V_O–N complex (2 N in place of 2 O next to the vacancy) near the a-SiO<sub>2</sub>/a-InGaZnO<sub>4</sub> interface in model 2, 2.3 Å into the a-InGaZnO<sub>4</sub> from interface 1 | DFT-HSE06 (remark: one site in one model; involves a charge at which two N have bonded as N2 or its anion; the defect moves or rebonds away from this site; its depth differs with its charge) | total spin magnetic moment (q = +6): 0.00 μB